* monoclinic ordered Sn0.4Si0.2Ge0.4 (Cm, monoclinic): DFT (PBEsol) K_0 57 GPa
* hexagonal Au1 Ge1 Sc1 (P63mc, hexagonal), +1% [11-20] uniaxial strain: LDA (VWN) average DOS within approximately ±0.2 eV of the Fermi level 0.314 states/eV per atom
* SrGeSn2O6 (Imm2): DFT (PBEsol) (remark: without LO-TO splitting) maximum zone-center phonon frequency (no LO-TO splitting) 718 1/cm
* monoclinic Br1 Cl1 H4 O2 Pb1 (Cm, monoclinic): DFT (PBEsol) K_0 9 GPa
* tetragonal Li1 O4 Rb1 W1 (I-4, tetragonal), -1.2% [001] uniaxial strain: hybrid DFT (HSE06) cell volume per atom 19.1 Å3/atom
* orthorhombic Cs1 Na2 S2 Sb1 Se2 (Fmm2, orthorhombic): PET-OMat-S (machine-learned potential) modulus of rigidity (Hill average) 7.50 GPa, E_Hill 19.41 GPa, maximum phonon frequency at Γ (simulation cell) 355.4 1/cm, formation energy referenced to the I-42m phases of CsNa2SbSe4 and CsNa2SbS4 1.943 meV atom⁻¹, Poisson's ratio (Voigt–Reuss–Hill average) 0.293, v_L (polycrystal) 2.787 km/s
* tetragonal Ni1 Ti1 Zr2 (P4/mmm, tetragonal): PBEsol+DMFT largest paramagnetic-state d-shell local moment at long times 0.141 μ_B, highest instantaneous on-site magnetic moment of the d electrons 1.651 μ_B, quasiparticle mass enhancement 1.128
* tetragonal Cr1 Nb4 W1 (P4/mmm, tetragonal): SevenNet-l3i5 (machine-learned potential) modulus of rigidity (Hill average) 28.94 GPa, E_Hill 82.77 GPa, single-crystal elastic constant C11 259.6 GPa, single-crystal elastic constant C12 172.5 GPa, single-crystal elastic constant C13 167.9 GPa, single-crystal elastic constant C33 241.1 GPa
* orthorhombic Al1 V5 (Cmmm, orthorhombic), at 20 gigapascals: HISS (remark: without LO-TO splitting) maximum zone-center phonon frequency (no LO-TO splitting) 452 1/cm
* monoclinic F6 H3 K2 Na1 (C2/m, monoclinic): PET-MAD-S 1.6 (machine-learned potential) maximum phonon frequency at Γ (simulation cell) 1553 1/cm, formation energy referenced to the R-3m phases of KHF2 and NaHF2 5.644 meV atom⁻¹
* orthorhombic Rh5 Ta3 (Cmmm, orthorhombic): TM calculated VBM–CBM gap 0.00 eV
* Rb4STe (R-3m): hybrid DFT (HSE06) E_f -1.08 eV per atom